Computed values

Crystal	Symmetry	Case	Functional	Remark	Result
HF attack on a SiH(GeH3)F-GeH3 cluster representing SiGe with Si–Ge bond rupture in aqueous medium	-	explicit solvation by 3 further H2O, 1 mol dm⁻³ etchant, by an associative mechanism	PBE0-D3(BJ)/SMD//B3LYP-D4	this method missed its lab check; ωB97M-V's barriers for Ge and SiGe are far above those from measured etch rates	Gibbs energy barrier at 25 °C (largest rise from the reactants or any minimum reached first) 87.8 kJ/mol; log10 of the Eyring rate per bond in s⁻¹ (25 °C, 1 mol/L of etchant) -2.6
bixbyite In2O3	Ia-3	Zn-on-In substitution next to an In monovacancy (Zn_In–V_In), charge -1, spin 1/2, on the In site with 6 O at a mean 2.18 Å and the In site with 6 O at a mean 2.19 Å, about C1 symmetry, nucleus: O with 4 In at 2.16 to 2.26 Å, 3.62 Å from the atom with the most spin	HSE06	-	isotropic ¹⁷O hyperfine coupling a -4.80 MHz; axial ¹⁷O hyperfine coupling b (A∥ = a + 2b) -2.76 MHz; quadrupole coupling eQVzz/h of ¹⁷O -1.11 MHz; field-gradient asymmetry η 0.54; net spin on the atom (in its Voronoi cell) 0.014 electrons; net s spin on the atom (in its PAW sphere) 0.001 electrons
the aqueous cleavage of the B-O bond of B(OH)2-OB(OH)2 (a cluster model of B2O3) by H3PO4	-	3 further explicit waters, etchant at 1 mol/L, associative path	r²SCAN-D4/SMD//B3LYP-D4	this method missed its lab check; the change with temperature is unreliable	log10 of the Eyring rate per bond in s⁻¹ (80 °C, 1 mol/L of etchant) 5.3; log10 of the Eyring rate per bond in s⁻¹ (160 °C, 1 mol/L of etchant) 4.8
reaction TiCpCl2* + AlH3Cl* → TiHCpCl2* + AlH2Cl* on Al-terminated γ-TiAl(110)	-	-	rev-vdW-DF2	this method puts whole depositions too far uphill; a bond is so stretched that an adsorbate may be little more than its pieces	reaction energy (each species adsorbed separately) -0.04 eV
nitrogen–cadmium neutral-atom pair in isolation	-	lowest electronic state found, head-on collision, vs. center-of-mass energy	scalar-relativistic r²SCAN	not checked against measurements	distance of closest approach (at 1000 eV) 0.4404 Å; distance of closest approach (at 3000 eV) 0.2833 Å
a-SiO2 slab with 4.1 surface OH per nm²	-	reaction O-[C3H9Si]* + Mo(NtBu)2(NMe2)2 → O-Mo(NtBu)2(NMe2)* + [C3H9Si]NMe2 (Mo(NtBu)2(NMe2)2 = bis(tert-butylimido)bis(dimethylamido)molybdenum) at a full inhibitor layer of (dimethylamino)trimethylsilane (bound by SiMe3(NMe2) + H* → SiC3H9* + C2H7N; 2.8 per nm²), 1.45 nm² surface unit cell	rev-vdW-DF2//r²SCAN+rVV10	not checked against measurements; one patch of a glass that a learned potential made; the slab has a lower form	reaction energy (from the separated reactants to the adsorbed products) 1.50 eV; reaction energy (from the separated reactants to the separated products) 0.16 eV
clean (0001) surface of Co	-	reaction Ru(dmbd)(CO)3 → Ru(dmbd)(CO)2* + CO* (dissociative adsorption; dmbd = 2,3-dimethylbutadiene), surface cell area 0.84 nm²	rev-vdW-DF2//r²SCAN+rVV10	not checked against measurements	adsorption energy before reaction (negative if bound) -2.56 eV; reaction energy (from the separated reactants to the product) -3.04 eV; reaction energy (from the separated reactants to the product, at the best site found) -3.11 eV
β-Si3N4	P6_3/m	Si self-interstitial (Si_i), spin-polarized, total moment 0 μB at charge state -2 and 1 μB at charge state -3	HSE06	-	mass-weighted displacement ΔQ between the charge states (-2/-3) 5.74 amu^½ Å; largest displacement of an atom between the charge states (-2/-3) 0.53 Å
gas-phase reaction W(CO)5(NMe3) → W(CO)5 + NMe3	-	-	a collision-limit estimate on ωB97M-V//PBE0-D3(BJ)	not checked against measurements	log10 of an upper bound on the high-pressure rate constant in s⁻¹ (200 °C) 3.3; log10 of an upper bound on the high-pressure rate constant in s⁻¹ (300 °C) 6.1; log10 of an upper bound on the high-pressure rate constant in s⁻¹ (400 °C) 8.1
Ca/Hf co-substituted wurtzite GaN with cation-site fractions of 12.5% Ca and 12.5% Hf	-	zero stress, one Ga36Ca6Hf6N48 special quasirandom structure (SQS)	r²SCAN+rVV10	not checked against measurements	static permittivity perpendicular to c (at fixed strain) 10.69; static permittivity along c (at fixed strain) 12.58
the gas-phase reaction ReCl2 → ReCl + Cl	-	-	a collision-limit estimate on ωB97M(2)//PBE0-D3(BJ)	not checked against measurements; a ground state's spin is unsure	log10 of an upper bound on the high-pressure rate constant in s⁻¹ (200 °C) -33.7; log10 of an upper bound on the high-pressure rate constant in s⁻¹ (300 °C) -24.9; log10 of an upper bound on the high-pressure rate constant in s⁻¹ (400 °C) -18.7
ZnInGaO4	R3m	As-on-Zn substitution (As_Zn), ordered approximant, net defect charge +1 e	PBEsol (partly with r²SCAN force constants) + T-matrix	not checked against measurements; the defect's scattering is probably a little low; a weak resonance can come from the cell's size; the real, disordered material conducts heat much less well; rough, as it relaxed to another structure than r2SCAN's; that move may be an artifact of one k-point	resonant phonon-scattering frequency 1.5 THz
unsupported (100) nanosheet comprising 6 cationic layers of antipolar Pbca-Hf0.5Zr0.5O2	-	10.0 x 5.2 x 5.1 Å reference cell for hkl, interleaved Hf and Zr planes, top and bottom surfaces each with 3 H2O adsorbed per 27 Å² cell	PBEsol on r²SCAN+rVV10 geometries	the same calculation in r2SCAN+rVV10 missed its lab check	surface energy (mean of both faces, relative to the crystal and free H2O at 0 K) -0.55 J/m²; energy change from the bare film (per H2O taken up, negative if favorable) -1.311 eV
decomposition of adsorbed Al(CH3CH(CH2)CH3)F2 to adsorbed AlF2 and CH3CH(CH2)CH3 on aluminum-terminated Al3Ti(110)	-	-	r²SCAN+rVV10//rev-vdW-DF2	the same calculation in rev-vdW-DF2 missed its lab check; an earlier saddle may be higher; no saddle was found on the path; the top lies below the separated reactants or products	energy of the proposed path's top above the adsorbed reactant 0.51 eV; energy of the proposed path's top relative to the gas-phase reactant -1.71 eV
Cl-precovered Mo(110) (5.3 Cl per nm²) with adsorbed BH2	-	1.12 nm² surface supercell	RPBE//rev-vdW-DF2	the same calculation in rev-vdW-DF2 missed its lab check on clean surfaces; the layer rearranges into a higher form than its reference, and a lower one may exist	formation energy (against BH3(g) and H2(g)) -1.61 eV; change in adsorption energy from the clean surface (positive if weaker) 0.44 eV
pristine (0001) facet of α-phase Al2O3	-	C atom (in C2H6FSi; bonded to 3 H and Si; one of 2 alike) of reacted SiMe3F (split into C2H6FSi (on Al and O) and CH3 (on Al)), surface coverage 0.73 nm⁻²	HSE06 ΔSCF on r²SCAN+rVV10 geometries	not checked against measurements; other products may be lower	core-level C 1s binding-energy shift (relative to C bonded to 3 H and Si in gaseous SiMe3F) -0.61 eV
gaseous Mo(iPrCp)2H2	-	name: dihydridobis(isopropylcyclopentadienyl)molybdenum	ωB97X-D3(BJ)	-	zero-point energy 9.747 eV
hydrolytic Si–Cl bond cleavage by aqueous acid (H3O⁺) in the Si(SiH3)3–Cl cluster model of halogen-etched Si	-	explicit solvation by 3 further H2O, 1 mol dm⁻³ etchant, by an associative mechanism	DLPNO-CCSD(T)/CBS//B3LYP-D4 plus ωB97M-V/SMD solvation	this method missed its lab check; the change with temperature is unreliable; probably too high, as the hydronium must stay beside the bond	log10 of the Eyring rate per bond in s⁻¹ (80 °C, 1 mol/L of etchant) -2.6; log10 of the Eyring rate per bond in s⁻¹ (160 °C, 1 mol/L of etchant) -1.7
the gas-phase dissociation InH3(PH3)⁺ (in loosely held pieces) → InH2(PH3) + H⁺	-	-	ωB97M-V//ωB97X-D3(BJ)	not checked against measurements	dissociation energy at 0 K 9.13 eV
non-crystalline In–Ga–Zn oxide with [In]:[Ga]:[Zn] = 1:1:4	-	Zn atom (bonded to 4 O; 3.65 Å from the defect) at interstitial H (charge -1; as H on metal; nearest metals Zn at 1.7 Å, Zn at 1.7 Å, In at 2.8 Å, Ga at 3.0 Å and Zn at 3.4 Å)	r2SCAN	such values missed their lab check; a learned potential made the glass; usually not the lowest form at this charge; the sign means little, as η is near 1	quadrupole coupling C_Q of ⁶⁷Zn -15.7 MHz; field-gradient asymmetry η 0.98
In-Ga-O in the amorphous phase (In:Ga at. ratio 1:1)	-	O atom (bonded to 2 In and 2 Ga at 1.88 to 2.40 Å), defect-free, melt-quenched sample 4	LAK on r²SCAN geometries	such values missed their lab check; a learned potential made the glass	quadrupole coupling C_Q of ¹⁷O -2.05 MHz
clean (111) surface of Rh	-	reaction Ni(CO)4 → Ni(CO)3* + CO* (dissociative adsorption), surface cell area 0.99 nm²	r²SCAN+rVV10	this method missed its lab check on barriers; no saddle was found; r2SCAN+rVV10's magnetism here may be an artefact	activation barrier (from the start of the path) 0.00 eV
a 6-atom Al cluster on bare Si(100), with buckled dimers (p(2×2))	-	lowest form found, unreacted with the surface	HSE06+D3(BJ)//r²SCAN+rVV10	the same calculation in r2SCAN+rVV10 missed its lab check; the program warned about an electronic state; the flat form isn't level	binding energy per atom against isolated adatoms (positive if bound) 0.56 eV; binding energy per atom against free atoms (positive if bound) 3.70 eV; energy to split into adsorbed clusters of 4 and 2 atoms -0.06 eV
intermediate of the gas-phase ligand exchange Pt(CH3)3Cp + AlH3 → PtH(CH3)2Cp + AlH2(CH3)	-	S = 0, new bonds formed and old bonds not yet broken	ωB97M-V//ωB97X-D3(BJ)	not checked against measurements	enthalpy at 298 K relative to the separated reactants -18.9 kJ/mol
Ga-doped, O-deficient tetragonal ZrO2 (P42/nmc) with Ga on 12.5% of cation sites and compensating vacancies on 3.12% of O sites	-	zero stress, one Zr28Ga4O62 special quasirandom structure (SQS)	r2SCAN	not checked against measurements; the tetragonal cell is distorted, and is tetragonal only on average	shortest edge of the pseudocubic cell 5.072 Å; middle edge of the pseudocubic cell 5.117 Å; longest edge of the pseudocubic cell 5.167 Å
gaseous tris(N,N'-diisopropylformamidinato)yttrium (Y(iPr-fmd)3)	-	C atom (bonded to H, N and 2 C; one of 6 alike), free gas-phase molecule	HSE06 ΔSCF on r²SCAN+rVV10 geometries	its lab check passed, but lacked some of these elements	core-level C 1s binding energy (from the vacuum level, calibrated to one measured line) 290.95 eV; core-level C 1s binding-energy shift (relative to C bonded to 4 H in gaseous CH4) 0.11 eV
bare TiN(100)	-	reaction [CH3O]* + Ru(tmm)(CO)3 → [CH3O]Ru(tmm)(CO)2* + CO (Ru(tmm)(CO)3 = tricarbonyl(trimethylenemethane)ruthenium) at a full inhibitor layer of trimethoxy(propyl)silane (bound by Si(nPr)(OMe)3 → SiC5H13O2* + CH3O*; 1.7 per nm²), less one molecule per cell,, 1.78 nm² cell, gas at 10 Pa	transition-state theory on optB88-vdW//r²SCAN+rVV10	not checked against measurements; a spectator ligand has slipped on or left its metal; from a constrained structure, not a true saddle; with estimated vibrations	log10 of the net rate per site in s⁻¹, ignoring competing reactions (150 °C) -9.0; log10 of the net rate per site in s⁻¹, ignoring competing reactions (250 °C) -5.3; log10 of the net rate per site in s⁻¹, ignoring competing reactions (350 °C) -4.7
reaction Ta((CH3)3CN)(N(CH3)2)3(NH3)* → Ta((CH3)3CN)(N(CH3)2)3(NH2)* + H* on N-terminated ε-TaN(10-11)	-	-	r²SCAN+rVV10//rev-vdW-DF2	this method puts whole depositions too far uphill	reaction energy (each species adsorbed separately) -1.85 eV
tantalum atom replacing molybdenum in a free-standing 2H-MoTe2 monolayer	-	-	HSE06	depends on the cell's size; such values missed their lab check	transition level above valence band (+1/0) -0.18 eV; transition level below conduction band (+1/0) 1.75 eV; transition level relative to the vacuum level (+1/0) -5.40 eV
Ruddlesden-Popper Sr2TiO4	-	(001) film at +3% biaxial strain, space group Aea2	PBEsol	not checked against measurements; functionals give different space groups	lowest zone-center optical phonon (28-atom cell, no LO-TO splitting) 60 cm-1; highest zone-center optical phonon (28-atom cell, no LO-TO splitting) 752 cm-1
HiPr-amd adsorbed on Si-terminated NiSi2(111)	-	HiPr-amd: N,N'-diisopropylacetamidine	optB88-vdW//rev-vdW-DF2	the same calculation in rev-vdW-DF2 missed its lab check	adsorption energy (negative if bound) -1.54 eV; formation energy (against CH4(g), NH3(g) and H2(g)) 5.09 eV
In-Zn-O in the amorphous phase (In:Zn at. ratio 2:1)	-	O atom (bonded to 1 In and 3 Zn; 3.72 Å from the defect) at interstitial H (charge +1; as a hydroxyl; nearest metals Zn at 2.3 Å, In at 2.6 Å, In at 2.6 Å, Zn at 2.6 Å and In at 2.9 Å)	r2SCAN	such values missed their lab check; a learned potential made the glass	quadrupole coupling C_Q of ¹⁷O 1.94 MHz; field-gradient asymmetry η 0.24